## Sc₅RuAl₂ (Pbam, No. 55)
r²SCAN results
L*: 77
a* value: 3
b*: 1
C*: 3

## Ca₂Ag₂Au₁₅ (R3̄m, No. 166)
r²SCAN results
L*: 83
a* value: 8
b*: 17
C*: 18

## Sc3Cu2Zn3 (P-62m)
r²SCAN results
L*: 81
a* value: -5
b*: 6
C*: 8

## V₃W₂ (C2/m, No. 12)
r²SCAN results
L*: 80
a* value: 0.00
b*: 2
C*: 2

## Ca₂Pt₃CuGa₄ (P4̄m2, No. 115)
r²SCAN results
L*: 85
a* value: 0.00
b*: 8
C*: 8

## Zr₆NiTe₂ (P6̄2m, No. 189)
r²SCAN results
L*: 78
a* value: -1
b*: 6
C*: 6

## CaLa₂N (R3̄m, No. 166)
r²SCAN+rVV10 results
L*: 72
a* value: 3
b*: 27
C*: 27

## Nb4V2Mo3 (P-3m1)
r²SCAN results
L*: 81
a* value: 0.00
b*: 1
C*: 1

## Hf₂RuZn (P4/mmm, No. 123)
r²SCAN results
L*: 78
a* value: 0.00
b*: 3
C*: 3

## Sr2Pd3Si5 (Ibam)
r²SCAN results
L*: 76
a* value: 2
b*: 9
C*: 9

## Hf₂TiN (Immm, No. 71)
r²SCAN results
L*: 78
a* value: -1
b*: 7
C*: 8

## Mo₃RuBe₈ (P3m1, No. 156)
r²SCAN results
L*: 80
a* value: 1
b*: -4
C*: 4

## AgIr₄S₈ (C2/m, No. 12)
r²SCAN results
L*: 66
a* value: 1
b*: -4
C*: 4

## Sr₃Ga₁₁ (Immm, No. 71)
r²SCAN results
L*: 83
a* value: 0.00
b*: 0.00
C*: 0.00

## Y₃Cu₄B₄C₃ (I4/mmm, No. 139)
r²SCAN results
L*: 70
a* value: -1
b*: 2
C*: 2

## PbNb3S6 (P63/mcm)
r²SCAN results
L*: 66
a* value: 0.00
b*: 1
C*: 1